## amorphous InGaZnO4 (cooled at 270 K/ps), O atom (bonded to 2 In and 2 Zn; 3.34 Å from the defect) at an O vacancy holding two H (charge 0; as two H on metals; the missing O was bonded to 2 Ga and 1 Zn; nearest metals Zn at 1.8 Å, Ga at 2.0 Å, Ga at 2.2 Å, In at 3.6 Å and Zn at 3.7 Å)
HSE06 on r2SCAN geometries results
remark: such values missed their lab check; a learned potential made the glass; includes a lasting rearrangement of the glass
¹⁷O quadrupole coupling constant (C_Q): -3.33 MHz